Computed values

SnWO5 (Pm), [001]–[010] shear strain: +1.5% by PET-OMAD-S+D3(BJ) (machine-learned potential) → shear stress 0.633 GPa
Rb2VTe3O12 (R-3m) by DFT (r2SCAN) → largest spin moment on one atom 0.900 μB